r²SCAN+rVV10 gives the (010) surface plane of Pt3CuAg5 in Cmcm, no. 63 a specific surface energy of 1.51 J/m^2.
r²SCAN+rVV10 predicts that the (0001) surface plane of KMgSnSbO6 in P-3, no. 147 has an IP of 3.66 eV.
DFT-r2SCAN predicts that Mn2C in P-31m has a largest site-resolved magnetic moment of 2.54 μB, a μ0M of 1.97 T, a modulus of the electron spin polarization P(EF) of 39 % and an energy advantage of parallel spin alignment over the best alternative arrangement of 45 meV per magnetic atom.
r²SCAN (on a learned potential's structures, which DFT didn't relax again where its forces were small, with any size correction from that potential's own relaxations) predicts that YPaO4 in Fd-3m, no. 227 (ion: Cu, by: interstitial, directions: 1) has a lowest energy barrier for long-range migration of interstitial Cu of 2.65 eV.